Simulation summary

Calculations on Sc on Al's site next to a vacancy of N in wurtzite AlN (P63mc) (charge -2, spin 1/2, about C1 symmetry) with PBEsol on HSE06 geometries yield a spin population summed over all Al atoms of 0.45 electrons, a spin population summed over all N atoms of 0.22 electrons and a spin population summed over all Sc atoms of 0.33 electrons.